Computed values

compound & system & method & remark & segregation energy from a substitutional site in bulk Cu (negative if bound) [eV] \\
\hline
fcc Cu Σ11 (113)[1-10] symmetric tilt grain boundary containing Y solute & solute swapped for a Cu atom 2.2 Å from the plane of the boundary, one per 0.85 nm² of boundary area & r²SCAN & this method missed its lab check & -0.16 \\